First-principles data

We ran PBEsol on the NiTiGe (001) surface (No. 62) (10.6 Å slab) and found that its surface energy γ is 2.6 J/m².
When the Zr4C3N (11-20) surface (No. 166) (8.3 Å slab) is calculated with PBE, the surface energy γ is 3.1 J/m².
When the NiPtSi (110) surface (No. 216) (5.8 Å slab) is calculated with PBEsol, the surface energy γ is 1.7 J/m².
We ran PBEsol on the NiPd (100) surface (No. 12) (17.1 Å slab) and found that its surface energy γ is 1.9 J/m².
When the Ti2CN (11-20) surface (No. 166) (7.5 Å slab) is calculated with LDA (remark: doubtful: it includes the strain energy of another functional's geometry), the surface energy γ is 3.8 J/m².
We ran PW91 on the α-V2O5 (010) surface (5.8 Å slab) (remark: doubtful: it includes the strain energy of another functional's geometry) and found that its surface energy γ is 0.6 J/m².
When the NbHfCN (11-20) surface (No. 160) (6.4 Å slab) is calculated with r²SCAN (remark: doubtful: it includes the strain energy of another functional's geometry), the surface energy γ is 3.1 J/m².
When the SrF2 (010) surface (No. 62) (3.8 Å slab) is calculated with LDA (remark: doubtful: it includes the strain energy of another functional's geometry), the surface energy γ is 0.7 J/m². Experimentally, SrF2 (fluorite, Fm-3m) has a surface energy of 0.42 J/m² (controlled cleavage).
We ran PBE on the ZnTeO4 (100) surface (No. 62) (14.6 Å slab) and found that its surface energy γ is 1.0 J/m².
When the zinc-blende HgTe (110) surface (11.5 Å slab) is calculated with PW91 (remark: doubtful: it includes the strain energy of another functional's geometry), the surface energy γ is 0.1 J/m².
We ran PBE on the antifluorite Li2Se (111) surface (No. 225) (6.9 Å slab) (remark: doubtful: it includes the strain energy of another functional's geometry) and found that its surface energy γ is 0.3 J/m².
We ran WC on the NiPd2Co (110) surface (No. 25) (8.5 Å slab) (remark: doubtful: it includes the strain energy of another functional's geometry) and found that its surface energy γ is 2.0 J/m².